DFT results

Compound  Symmetry  System  Functional  Remark  Result
monoclinic Cu$_2$CdSnO$_4$  C2/m  -  PBEsol  -  lattice parameter a 11.80 Å; b 3.242 Å; unit-cell parameter c 5.887 Å; density 6.332 g/cm³; average nearest-neighbor distance 1.919 Å; angle β between the conventional lattice vectors a and c 100.5 degrees
monoclinic GeSi$_2$N$_4$  Pm  at a pressure of 6 GPa  PBEsol  -  lattice parameter a 7.683 Å; b 2.944 Å; unit-cell parameter c 7.699 Å; density 4.059 g/cm³; average nearest-neighbor distance 1.741 Å; minimum distance from Si to its nearest neighbors 1.710 Å
Sb6SeTe8  Cm  +2.4% shear strain between [010] and [001]  PET-OMat-S+D3(BJ) (machine-learned potential)  -  strain energy E$_s$ 1.864 meV atom⁻¹; shearing stress 0.797 GPa
tetragonal W$_2$AuAl$_5$  P4/mmm  under biaxial strain of +1.5% in the (001) plane, other dimensions fixed  PET-MAD-S 1.6 (machine-learned potential)  -  strain energy E$_s$ 9.089 meV atom⁻¹; average in-plane stress (tensile positive) 6.002 GPa
orthorhombic ordered Sn$_{0.5}$Si$_{0.5}$O$_2$  Cmmm  -  HSE06@PBE  -  calculated band gap 4.05 eV
In2PAs  P-4m2  +1.5% biaxial strain in the (001) plane  PET-OMat-S (machine-learned potential)  -  lowest q = 0 optical phonon frequency ν$_{opt}$ (minus sign if imaginary) 60.04 cm⁻¹
monoclinic Y$_2$GeSnO$_7$  Cm  -  PBE  -  mean Sn-site bond distance (CN = 4) 1.981 Å
Ti2SiGeN4O2  P1  +1% biaxial strain in the (001) plane, other dimensions held  r2SCAN+rVV10  doubtful  effective mass of electrons 2.84 m_0